Simulation summary

Q: What does DFT (PBE) give for HfZr2TiSi4 in Pm?
A: The shortest distance from Ti to its first shell of neighbours is 2.638 Å and the longest distance from Ti to its first shell of neighbours is 2.834 Å.

Task: estimate the r2SCAN meta-GGA result for Hf1 O6 Sr2 Ti1 in Amm2 (+3% (001) biaxial strain) (remark: doubtful).
Answer: shortest distance from Ti to its first shell of neighbours 1.861 Å

Task: estimate the DFT (PBEsol) result for Ge2ZrTiO6 in I4mm (at 15 GPa) (remark: doubtful).
Answer: shortest distance from Ti to its first shell of neighbours 1.746 Å and longest distance from Ti to its first shell of neighbours 1.746 Å

Q: What does r2SCAN+D3(BJ) give for TiPt3Se8 in C2/m?
A: The shortest distance from Ti to its first shell of neighbours is 2.571 Å and the longest distance from Ti to its first shell of neighbours is 2.578 Å.

Task: estimate the r2SCAN meta-GGA result for Hf3 N8 Ti5 in P2/m.
Answer: shortest distance from Ti to its first shell of neighbours 2.114 Å and longest distance from Ti to its first shell of neighbours 2.211 Å

Q: What does DFT (PBEsol) give for O4 Ti1 V1 in Pc?
A: The shortest distance from Ti to its first shell of neighbours is 1.857 Å and the longest distance from Ti to its first shell of neighbours is 2.110 Å.

Q: What does r2SCAN meta-GGA give for N1 Ti1 W1 in Cm?
A: The shortest distance from Ti to its first shell of neighbours is 2.053 Å and the longest distance from Ti to its first shell of neighbours is 2.092 Å.

Task: estimate the DFT (PBE) result for Al2 Cu1 Ti3 in P2/m.
Answer: shortest distance from Ti to its first shell of neighbours 2.727 Å and longest distance from Ti to its first shell of neighbours 2.861 Å

Task: estimate the DFT (PBE) result for O9 Pb3 Sn1 Ti2 in Cm.
Answer: shortest distance from Ti to its first shell of neighbours 1.735 Å and longest distance from Ti to its first shell of neighbours 1.740 Å

Task: estimate the DFT (PBEsol) result for Hf2 N5 Ti3 in C2/m.
Answer: shortest distance from Ti to its first shell of neighbours 2.109 Å and longest distance from Ti to its first shell of neighbours 2.201 Å

Q: What does DFT (PBEsol) give for Ti3GeO8 in Cm?
A: The shortest distance from Ti to its first shell of neighbours is 1.906 Å and the longest distance from Ti to its first shell of neighbours is 2.022 Å.

Task: estimate the DFT (PBE) result for Na2NiTiO4 in P2/m.
Answer: shortest distance from Ti to its first shell of neighbours 1.969 Å and longest distance from Ti to its first shell of neighbours 2.030 Å

Q: What does DFT (PBEsol) give for N5 Nb2 Ta2 Ti1 in C2/m?
A: The shortest distance from Ti to its first shell of neighbours is 2.101 Å and the longest distance from Ti to its first shell of neighbours is 2.222 Å.